Task: estimate the DFT-r2SCAN result for Be8Se5O3 (space group Cm, #8).
Answer: mean separation ⟨d⟩ between oxygen and its 4 closest neighbors 1.769 Å and mean separation ⟨d⟩ between selenium and its 4 closest neighbors 2.219 Å